Calculated properties

(102)-oriented MgMnGa2 surface [P4/mmm, No. 123], slab: large by r2SCAN -> DFT-r2SCAN adsorption energy of atomic hydrogen -0.25 eV, DFT-r2SCAN adsorption energy of atomic nitrogen -0.12 eV, difference in adsorption energies (H minus N) at the r²SCAN level -0.12 eV